First-principles data

formula & symmetry & case & functional & remark & result \\
\hline
trigonal VMnRbF₆ & P312 & - & HSE06 & - & magnetization M 0.78 μB per atom \\
tetragonal Al₅FeTi₄ & P4/mmm & - & r2SCAN & - & atomic volume 15.2 Å^3/atom \\
rhombohedral Sn₂FeLiO₆ & R3 & spins up-up-down & DSH & - & calculated bandgap energy 4.61 eV \\
orthorhombic barium indate & - & -2% uniaxial strain along [010] & PBEsol & - & energy relative to the unstrained structure 2.175 meV per atom; uniaxial stress (tension positive) -1.924 GPa \\
monoclinic C₁₀H₆O₆ & C2/c & - & rVV10 & without LO-TO splitting & ω_max(Γ) 3213 cm^-1 \\
rhombohedral TiLa₂SrO₆ & R3̄ & - & r2SCAN & - & atomic volume 14.7 Å^3/atom \\
cubic ordered Ta₀.₅Nb₀.₅W₀.₅Mo₀.₅ & F4̄3m & +1.5% uniaxial strain along [001] & r2SCAN & - & atomic volume 16.8 Å^3/atom \\
triclinic C₁₀H₃₄N₄Rb₂O₂₂P₄ & P1̄ & - & HSE06+D3 & doubtful & electron effective mass 5.31 mₑ \\
monoclinic C₇H₈Se & P2₁ & - & HSE06+D3(BJ) & - & calculated bandgap energy 4.22 eV \\
Y2ScGaN4 & Fmmm & - & RPA@r²SCAN & - & energy difference ΔE with respect to the Pmm2 ordered configuration 14.06 meV per atom \\
CoNi5 & P2/m & +1.5% biaxial strain in the (100) plane, other dimensions held & SOGGA11 & - & magnetization M 0.83 μB per atom \\
trigonal GaZnNi₄Hf₂ & P3̄1m & - & PET-OMat-S (machine-learned potential) & - & atomic volume 14.4 Å^3/atom \\